rVV10 gives Ti2SiAsTe2 [P-4m2, tetragonal] an elastic constant C33 of 48.28 GPa, an elastic constant C44 of 15.72 GPa and a Poisson's ratio (Hill average) of 0.246. r²SCAN gives the (111) face of intermetallic Ra2Sn [Fm-3m, cubic] (19.6 Å thick layer) a surface energy of 0.30 J/m². HSE predicts that the (100) face of scandium indium gallium nitride (Sc2In3GaN6) [C2/m, monoclinic] (9.6 Å thick layer) has a theoretical smallest direct gap of 0.348 eV. GGA-PBEsol predicts that a Zn substitutional on Au in intermetallic Ni4AuIn [F-43m, cubic] (1 of 4 replaced) (remark: not the ground state; doubtful) has a density of states within about 0.4 eV of the Fermi level of 1.041 states/eV per atom. GGA-PBEsol predicts that ZnCdGe2As4 [I-4, tetragonal] has a bulk modulus of 64 GPa. HSE predicts that a (110) film of Sc3BC3 (about 12 Å thick (on the ordered crystal's own axes), with Mg for the outermost Sc) has a density of states within about 0.2 eV of the Fermi level of 0.263 states/eV per atom. SevenNet-l3i5 (machine-learned potential) predicts that a neutral interstitial F atom in hafnium titanium selenide (HfTiSe4) [Imma, orthorhombic] (24-atom supercell, elemental reference states) has a formation energy of -0.90 eV. DFT-LDA predicts that the (10-10) surface of NiAs-type AlP [P63/mmc] (15.5 Å film) (remark: doubtful: it includes the strain energy of another functional's geometry) has a surface energy of 1.35 J/m². r2SCAN+D4+SOC predicts that the (101) face of Sr2SbBr [I41/amd, tetragonal] (5.8 Å thick layer) has a theoretical smallest direct gap of 1.633 eV. GGA-PBEsol gives a S substitutional on Se in Mg2SeTe [R3m, rhombohedral] (1 of 16 replaced) a substitution energy of -0.27 eV. SOGGA11 predicts that an Y substitutional on Ta in L21 AlCo2Ta (1 of 8 replaced) (remark: doubtful: it includes the strain energy of another functional's geometry) has a substitution energy of 0.47 eV. GGA-PBEsol predicts that neutral antisite Ag on the Se sublattice in AgScSrSeTe2 [Cmcm, orthorhombic] (36-atom supercell) has a theoretical widest gap near the Fermi level of 0.697 eV and a theoretical gap between filled and empty levels of 0.000 eV. PBEsol+DMFT gives a W substitutional on Mo in FeMoO4 (iron(II) molybdate) [F-43m, cubic] (1 of 4 replaced) a largest lasting moment of a d shell in the paramagnet of 3.762 μB and a largest instantaneous moment of a d shell of 3.802 μB. HSE gives the (001) surface of Pd8InSn2 [Immm] (12.1 Å film) (remark: doubtful: it includes the strain energy of another functional's geometry) a surface energy of 1.35 J/m². GGA-PBEsol predicts that β-ferrous sulfate has a largest spin moment on one atom of 3.428 μB. Measurements on FeSO4 (orthorhombic, Cmcm) find an ordered moment of 4.1 μB (for Fe, 4.2 K). BEEF-vdW predicts that intermetallic Pd2Cu13 [P-1, triclinic] has a density of states within about 0.4 eV of the Fermi level of 0.305 states/eV per atom.